Simulation summary

At the DFT (r2SCAN) level, HgSnBiSb [I212121] shows a density of 7.371 g/cm3, a mean nearest-neighbour (NN) spacing of 2.849 Å, an a-axis lattice constant of 6.584 Å, a b-axis lattice constant of 6.713 Å, a length of lattice vector c of 13.25 Å and a mean bond length between the Sb site and its 4 nearest neighbours of 2.834 Å.

According to DFT-PBEsol, Al<sub>6</sub>Fe<sub>2</sub>Ti<sub>3</sub>Zr [#160] has a density of 4.667 g/cm3, a mean nearest-neighbour (NN) spacing of 2.608 Å, an a-axis lattice constant of 5.102 Å, a length of lattice vector c of 24.08 Å, a mean interatomic distance between zirconium and its 16 nearest neighbouring atoms of 3.003 Å and a mean interatomic distance between titanium and its 16 nearest neighbouring atoms of 2.983 Å.

At the DFT (r2SCAN) level, MgAl2S4 [P-42m] shows a density of 2.244 g/cm3, a mean nearest-neighbour (NN) spacing of 2.296 Å, an a-axis lattice constant of 5.178 Å, a length of lattice vector c of 5.700 Å and a mean interatomic distance between aluminum and its 4 nearest neighbouring atoms of 2.271 Å.

According to DFT (r2SCAN), C<sub>3</sub>TaTi<sub>5</sub> [#146] has a density of 6.328 g/cm3, a mean nearest-neighbour (NN) spacing of 2.118 Å, an a-axis lattice constant of 5.311 Å, a length of lattice vector c of 14.70 Å and a mean bond length between the Ti site and its 3 nearest neighbours of 2.125 Å.

According to DFT (r2SCAN), AgAsLi<sub>2</sub>S<sub>4</sub> [#121] has a density of 3.236 g/cm3, a mean nearest-neighbour (NN) spacing of 2.289 Å, an a-axis lattice constant of 5.655 Å, a length of lattice vector c of 10.43 Å and a mean bond length between the Li site and its 4 nearest neighbours of 2.405 Å.

At the hybrid DFT (HSE06) level, MgHg2Se3 [Cmc21] shows a density of 6.456 g/cm3, a mean nearest-neighbour (NN) spacing of 2.610 Å, an a-axis lattice constant of 12.92 Å, a b-axis lattice constant of 7.466 Å, a length of lattice vector c of 7.063 Å and a mean interatomic distance between selenium and its 4 nearest neighbouring atoms of 2.643 Å.

At the DFT (r2SCAN) level, KNa2As [R3m] shows a density of 2.072 g/cm3, a mean nearest-neighbour (NN) spacing of 3.033 Å, an a-axis lattice constant of 5.045 Å, a length of lattice vector c of 17.45 Å and a mean bond length between the As site and its 10 nearest neighbours of 3.259 Å.

According to DFT-PBEsol, Bi<sub>2</sub>MgSn<sub>2</sub> [#36] has a density of 7.945 g/cm3, a mean nearest-neighbour (NN) spacing of 3.099 Å, an a-axis lattice constant of 4.831 Å, a b-axis lattice constant of 17.65 Å, a length of lattice vector c of 6.663 Å and an average first-shell bond length around the Bi site of 3.207 Å.